First-principles data

Formula & Space group & Method & DOS within ~0.2 eV of EF [states/eV per atom] \\
\hline
AgCaPdSi2 & I-4m2 & rMS-RPBEl & 0.423 \\